Calculations on MnGeN₂ [I-42d, #122] with DFT-r2SCAN yield a ρ of 5.51 g/cm³ and an energy of cohesion of 4.58 eV per atom. When MnGeN2 (MgGeN2 type, orthorhombic, Pna21) is measured, the density is 5.388 g/cm³ (calculated from unit cell).
With r2SCAN+U, we obtain for CsCu₃O₂ [P-3m1, #164] a modulus of rigidity (G) of 10 GPa and a modulus of elasticity of 27 GPa.